We ran rev-vdW-DF2 on CH4 on the Si-terminated (021) facet of TiSi2 in the C49 structure (axis convention a < c < b) and found that its C–H bond distance in the adsorbate is 1.10 Å.